When a full inhibitor layer of ethanethiol (bound by EtSH → C2H5S* + ½ H2) on bare Mo(110) (1.54 nm² cell, 5.9 molecules per nm²) is calculated with r²SCAN+rVV10, the average length of the S–Mo bonds anchoring the molecules to the surface is 2.49 Å, the average total Bader charge of the largest chemisorbed fragment of a molecule is -0.62 e and the supercell dipole moment change from the uninhibited surface, positive when the positive end points to the vacuum is 1.80 e Å.